Formula & Case & Method & Remark & Lu 5d weight in the excess-electron MO of the relaxed anion [%] & Excess-electron MO fraction outside the free atoms' occupied AO shells (optimized anion) [%] & r_rms of the extra electron's orbital in the relaxed anion [Å] \\
\hline
gaseous LuCl & name: lutetium monochloride & ωB97M-V//ωB97X-D3(BJ) & more diffuse functions might bind the anion more & 19 & 81 & 3.9 \\